Simulation summary

Crystal; Space group; Case; measured; Functional; Remark; Result
orthorhombic CdHg2Te2S; Cmc2_1; (110) slab; -; r2SCAN+rVV10; -; surface formation energy 0.28 J/m2
monoclinic Sc2CaTe4; P2/m; -; -; r²SCAN; -; net magnetization 0.00 μ_B/atom
O3-ScNaO2; R-3m; -; -; PBEsol, with HSE06's band energies; -; "electron weighted mobility μw (mobility × DOS mass^(3/2)) 130 cm2/V·s; electron mobility along the c axis of a tetragonal, trigonal or hexagonal crystal 21 cm2/V·s; electron valley factor 3.4"
tetragonal Ta3Se2; I4/mmm; -; -; rev-vdW-DF2; -; "theoretical density 11.99 g/cm^3; signed distance to the hull of all other phases (positive above) 31 meV per atom; density of states at the Fermi energy 0.42 per eV per atom"
trigonal ordered CdSe0.8S0.2; P3m1; -; -; HSE; -; computed Eg 1.55 eV
monoclinic Al8Fe3; C2/c; (201) slab; -; r²SCAN; -; workfunction 4.42 eV
orthorhombic Sc3NS3; Pnma; -; -; Boltzmann equation in r2SCAN; -; "proportion of κL due to wave-like phonon tunnelling at 300 K (Boltzmann equation, r2SCAN) 10.96 %; max-to-min anisotropy ratio of the phonon thermal conductivity at 300 K from r²SCAN BTE calculations 2.82; lowest directional κL at 300 K (r2SCAN, phonon BTE) 2.10 W/m-K; average phonon broadening relative to mode frequency at 300 K from the BTE with the r2SCAN functional 1.91 %; r2SCAN direction-averaged lattice thermal conductivity κL at 300 K 3.42 W/m-K"
rhombohedral Sc2GeS; R-3m; -; -; r²SCAN; -; "electron–phonon coupling constant times mean square phonon energy (r2SCAN, including any spin–orbit correction) 119 meV²; ω_log (r2SCAN, with any SOC correction) 22.5 meV"
monoclinic LaCN2Cl; P2_1/m; -; -; r2SCANh; -; heat of formation -1.49 eV/atom
orthorhombic AlAc3Se6; Cmc2_1; -; -; DD-r2SCANH with spin-orbit coupling; -; lowest direct band-to-band transition energy minus band gap in DD-r2SCANH 0.00 eV
PbHf2C MAX phase; -; -; -; r²SCAN; -; B0 134 GPa
tetragonal ordered Hg0.4Cd0.6Se0.2S0.8; I-4m2; -; -; r2SCAN+rVV10; -; "shear modulus 14 GPa; modulus of elasticity 38 GPa"
trigonal V2SnO6; P-31m; -; -; r²SCAN; -; net magnetization 0.22 μ_B/atom
Heusler ScCu2In; Fm-3m; -; -; r2SCAN with the coupling to phonons; -; r2SCAN Sommerfeld coefficient 4.73 mJ/(mol K²)
orthorhombic InCo3Zr3; Cmcm; -; -; linear response in PBEsol; -; electron-phonon coupling constant 0.48
orthorhombic V2P; Pnma; -; -; r²SCAN; -; average volume per atom 12.5 Å³ per atom
monoclinic PbSiTe2; Pm; (111) slab; -; r2SCAN+rVV10; -; surface formation energy 0.32 J/m2
tetragonal HgPt7Ca2P3; I-4m2; -; -; r²SCAN; -; B0 161 GPa
antiperovskite InHo3N; -; -; -; r²SCAN; -; B0 98 GPa
Ca3V10O25; P1; -; -; r2SCAN+U; -; heat of formation -2.60 eV/atom
D024 TiPt3; P63/mmc; (0001) surface; -; r²SCAN; -; surface formation energy 1.87 J/m2
Hf3WN6; Cmc21; -; -; Boltzmann equation in r2SCAN; -; "proportion of κL due to wave-like phonon tunnelling at 300 K (Boltzmann equation, r2SCAN) 6.00 %; max-to-min anisotropy ratio of the phonon thermal conductivity at 300 K from r²SCAN BTE calculations 1.74; lowest directional κL at 300 K (r2SCAN, phonon BTE) 4.14 W/m-K; average phonon broadening relative to mode frequency at 300 K from the BTE with the r2SCAN functional 1.60 %; r2SCAN direction-averaged lattice thermal conductivity κL at 300 K 5.94 W/m-K"
Ta2V3Ge; P63/mmc; (11-20) surface; -; r²SCAN; -; surface formation energy 2.47 J/m2
triclinic V6Zn6Cu5O26; P-1; -; -; r2SCAN+U; the magnetic order is undecided; net magnetization 0.02 μ_B/atom
tetragonal TiCaO3; I4/mcm; -; TiCaO3 (perovskite, Pnma): band gap = 3.49 eV (commercial sample); HSE; -; computed Eg 3.85 eV
tetragonal Ni2Fe3; I4/mmm; -; Fe0.60Ni0.40 (alloy, Fm-3m): bulk modulus = 129 GPa (paramagnetic-state modulus); r²SCAN; -; B0 182 GPa
pre-perovskite TiPbO3; I4/m; -; -; the Bethe-Salpeter equation for an X-ray absorption spectrum (on r2SCAN's bands); at one of O's 3 sites; BSE absorption cross-section at the first O K-edge peak 1.61 Mb
La2MnTiO6; P21/c; -; -; r²SCAN; -; "theoretical density 6.24 g/cm^3; signed distance to the hull of all other phases (positive above) -17 meV per atom; cohesive energy (E_coh) 6.62 eV/atom"
cubic Sn2FeLa6; Fm-3m; -; -; r2SCAN, quasi-harmonic to first order; -; "direction-averaged linear expansion coefficient αL(300 K) computed with the r2SCAN functional 14.5 10⁻⁶/K; mean linear CTE (300–1000 K, r2SCAN) 14.8 10⁻⁶/K; r2SCAN Grüneisen parameter γ at 300 K 1.31; αV BT (300 K, r²SCAN) 1.76 MPa/K"
orthorhombic Al4W; Cmmm; -; -; GGA-PBEsol; -; average volume per atom 17.6 Å³ per atom
tetragonal Co4Nb4Si7; I4/mmm; -; -; r2SCAN, from the optical spectrum; -; Drude plasma energy ħω_p 2.39 eV
SrYGa3O7; Cmm2; -; -; the Bethe-Salpeter equation for an X-ray absorption spectrum (on r2SCAN's bands); -; BSE absorption cross-section at the first O K-edge peak 0.91 Mb